Within r²SCAN with spin–orbit coupling, Cs3VO3S (space group No. 11) is found to have a spin-orbit-induced spin splitting in the valence band of 0.00 meV, a VB spin-splitting coefficient α of 0.00 eV Å, a conduction band spin-splitting energy of 0.00 meV and a k-linear conduction-band spin-splitting coefficient of 0.00 eV Å.
NaTl2PaTe4 (space group No. 10) was studied in r²SCAN with spin–orbit coupling, where its spin-orbit-induced spin splitting in the valence band equals 0.00 meV, its VB spin-splitting coefficient α equals 0.00 eV Å, its conduction band spin-splitting energy equals 0.00 meV and its k-linear conduction-band spin-splitting coefficient equals 0.00 eV Å.
Within r²SCAN with spin–orbit coupling, Li2TlNbS4 (space group No. 121) is found to have a spin-orbit-induced spin splitting in the valence band of 0.00 meV, a conduction band spin-splitting energy of 8 meV and a k-linear conduction-band spin-splitting coefficient of 0.14 eV Å.
Ag2UO2F4 (space group No. 12) was studied in r²SCAN with spin–orbit coupling, where its spin-orbit-induced spin splitting in the valence band equals 0.00 meV, its VB spin-splitting coefficient α equals 0.00 eV Å, its conduction band spin-splitting energy equals 0.00 meV and its k-linear conduction-band spin-splitting coefficient equals 0.00 eV Å.
RaCuSF (space group No. 129) was studied in r²SCAN with spin–orbit coupling, where its spin-orbit-induced spin splitting in the valence band equals 0.00 meV, its VB spin-splitting coefficient α equals 0.00 eV Å, its conduction band spin-splitting energy equals 0.00 meV and its k-linear conduction-band spin-splitting coefficient equals 0.00 eV Å.
Within r²SCAN with spin–orbit coupling, C15H18ClNO4S (space group P21) is found to have a spin-orbit-induced spin splitting in the valence band of 1 meV and a conduction band spin-splitting energy of 0.00 meV.
Within r²SCAN with spin–orbit coupling, LiReO4 (space group No. 2) is found to have a spin-orbit-induced spin splitting in the valence band of 0.00 meV, a VB spin-splitting coefficient α of 0.00 eV Å, a conduction band spin-splitting energy of 0.00 meV and a k-linear conduction-band spin-splitting coefficient of 0.00 eV Å.
Within r²SCAN with spin–orbit coupling, Li2ScIO6 (space group No. 146) is found to have a spin-orbit-induced spin splitting in the valence band of 2 meV and a conduction band spin-splitting energy of 0.00 meV.
Ag4I2BrCl (space group No. 121) was studied in r²SCAN with spin–orbit coupling, where its spin-orbit-induced spin splitting in the valence band equals 220 meV and its conduction band spin-splitting energy equals 0.00 meV.
Pa(SO4)2Cl (space group No. 164) was studied in r²SCAN with spin–orbit coupling, where its spin-orbit-induced spin splitting in the valence band equals 0.00 meV, its VB spin-splitting coefficient α equals 0.00 eV Å, its conduction band spin-splitting energy equals 0.00 meV and its k-linear conduction-band spin-splitting coefficient equals 0.00 eV Å.
Within r²SCAN with spin–orbit coupling, Cd2SbP2I (space group No. 15) is found to have a spin-orbit-induced spin splitting in the valence band of 0.00 meV, a VB spin-splitting coefficient α of 0.00 eV Å, a conduction band spin-splitting energy of 0.00 meV and a k-linear conduction-band spin-splitting coefficient of 0.00 eV Å.
Within r²SCAN with spin–orbit coupling, SrPbHg2F8 (space group No. 119) is found to have a spin-orbit-induced spin splitting in the valence band of 2 meV and a conduction band spin-splitting energy of 0.00 meV.
Within r²SCAN with spin–orbit coupling, Na3LiTh2Se6 (space group No. 12) is found to have a spin-orbit-induced spin splitting in the valence band of 0.00 meV, a VB spin-splitting coefficient α of 0.00 eV Å, a conduction band spin-splitting energy of 0.00 meV and a k-linear conduction-band spin-splitting coefficient of 0.00 eV Å.
Within r²SCAN with spin–orbit coupling, In2SnS4 (space group Pnma) is found to have a spin-orbit-induced spin splitting in the valence band of 0.00 meV, a VB spin-splitting coefficient α of 0.00 eV Å, a conduction band spin-splitting energy of 0.00 meV and a k-linear conduction-band spin-splitting coefficient of 0.00 eV Å.
Within r²SCAN with spin–orbit coupling, Cs2CdSnI6 (space group No. 225) is found to have a spin-orbit-induced spin splitting in the valence band of 0.00 meV, a VB spin-splitting coefficient α of 0.00 eV Å, a conduction band spin-splitting energy of 0.00 meV and a k-linear conduction-band spin-splitting coefficient of 0.00 eV Å.
Within r²SCAN with spin–orbit coupling, KGeBrF2 (space group No. 11) is found to have a spin-orbit-induced spin splitting in the valence band of 0.00 meV, a VB spin-splitting coefficient α of 0.00 eV Å, a conduction band spin-splitting energy of 0.00 meV and a k-linear conduction-band spin-splitting coefficient of 0.00 eV Å.
Within r²SCAN with spin–orbit coupling, Na3ZnIn3Cl8 (space group No. 166) is found to have a spin-orbit-induced spin splitting in the valence band of 0.00 meV, a VB spin-splitting coefficient α of 0.00 eV Å, a conduction band spin-splitting energy of 0.00 meV and a k-linear conduction-band spin-splitting coefficient of 0.00 eV Å.
Al2O3 (space group No. 15) was studied in r²SCAN with spin–orbit coupling, where its spin-orbit-induced spin splitting in the valence band equals 0.00 meV, its VB spin-splitting coefficient α equals 0.00 eV Å, its conduction band spin-splitting energy equals 0.00 meV and its k-linear conduction-band spin-splitting coefficient equals 0.00 eV Å.
Within r²SCAN with spin–orbit coupling, Na3Sc2V3O12 garnet is found to have a spin-orbit-induced spin splitting in the valence band of 0.00 meV, a VB spin-splitting coefficient α of 0.00 eV Å, a conduction band spin-splitting energy of 0.00 meV and a k-linear conduction-band spin-splitting coefficient of 0.00 eV Å.
TlAgMgF6 (space group No. 102) was studied in r²SCAN with spin–orbit coupling, where its spin-orbit-induced spin splitting in the valence band equals 9 meV, its VB spin-splitting coefficient α equals 0.12 eV Å and its conduction band spin-splitting energy equals 0.00 meV.
Within r²SCAN with spin–orbit coupling, Ag6TeO6 (space group No. 148) is found to have a spin-orbit-induced spin splitting in the valence band of 0.00 meV, a VB spin-splitting coefficient α of 0.00 eV Å, a conduction band spin-splitting energy of 0.00 meV and a k-linear conduction-band spin-splitting coefficient of 0.00 eV Å.
ZrP2O7 (space group No. 58) was studied in r²SCAN with spin–orbit coupling, where its spin-orbit-induced spin splitting in the valence band equals 0.00 meV, its VB spin-splitting coefficient α equals 0.00 eV Å, its conduction band spin-splitting energy equals 0.00 meV and its k-linear conduction-band spin-splitting coefficient equals 0.00 eV Å.
Within r²SCAN with spin–orbit coupling, RbNa2Au3P2 (space group R-3m) is found to have a spin-orbit-induced spin splitting in the valence band of 0.00 meV, a VB spin-splitting coefficient α of 0.00 eV Å, a conduction band spin-splitting energy of 0.00 meV and a k-linear conduction-band spin-splitting coefficient of 0.00 eV Å.
Within r²SCAN with spin–orbit coupling, NaSnSbTe3 (space group No. 156) is found to have a spin-orbit-induced spin splitting in the valence band of 32 meV, a VB spin-splitting coefficient α of 0.39 eV Å, a conduction band spin-splitting energy of 12 meV and a k-linear conduction-band spin-splitting coefficient of 0.54 eV Å.
Rb4H4Te2O10·10H2O (space group No. 2) was studied in r²SCAN with spin–orbit coupling, where its spin-orbit-induced spin splitting in the valence band equals 0.00 meV, its VB spin-splitting coefficient α equals 0.00 eV Å, its conduction band spin-splitting energy equals 0.00 meV and its k-linear conduction-band spin-splitting coefficient equals 0.00 eV Å.
Within r²SCAN with spin–orbit coupling, tetragonal BaTiO3 (space group P4mm) is found to have a spin-orbit-induced spin splitting in the valence band of 0.00 meV and a conduction band spin-splitting energy of 0.00 meV.
NH4SbO2 (space group No. 14) was studied in r²SCAN with spin–orbit coupling, where its spin-orbit-induced spin splitting in the valence band equals 0.00 meV, its VB spin-splitting coefficient α equals 0.00 eV Å, its conduction band spin-splitting energy equals 0.00 meV and its k-linear conduction-band spin-splitting coefficient equals 0.00 eV Å.
K4Tl3ScO8 (space group No. 166) was studied in r²SCAN with spin–orbit coupling, where its spin-orbit-induced spin splitting in the valence band equals 0.00 meV, its VB spin-splitting coefficient α equals 0.00 eV Å, its conduction band spin-splitting energy equals 0.00 meV and its k-linear conduction-band spin-splitting coefficient equals 0.00 eV Å.
Cs2(C6HO4Cl2)2(C6H2O4Cl2)·6H2O (space group P-1) was studied in r²SCAN with spin–orbit coupling, where its spin-orbit-induced spin splitting in the valence band equals 0.00 meV, its VB spin-splitting coefficient α equals 0.00 eV Å, its conduction band spin-splitting energy equals 0.00 meV and its k-linear conduction-band spin-splitting coefficient equals 0.00 eV Å.
Within r²SCAN with spin–orbit coupling, MgH2P2O7 (space group No. 15) is found to have a spin-orbit-induced spin splitting in the valence band of 0.00 meV, a VB spin-splitting coefficient α of 0.00 eV Å, a conduction band spin-splitting energy of 0.00 meV and a k-linear conduction-band spin-splitting coefficient of 0.00 eV Å.
BiTaO4 (space group No. 8) was studied in r²SCAN with spin–orbit coupling, where its spin-orbit-induced spin splitting in the valence band equals 5 meV, its conduction band spin-splitting energy equals 91 meV and its k-linear conduction-band spin-splitting coefficient equals 0.60 eV Å.
Within r²SCAN with spin–orbit coupling, Cu2CdGeTe2S2 (space group No. 42) is found to have a spin-orbit-induced spin splitting in the valence band of 47 meV, a VB spin-splitting coefficient α of 1.4 eV Å, a conduction band spin-splitting energy of 42 meV and a k-linear conduction-band spin-splitting coefficient of 1.4 eV Å.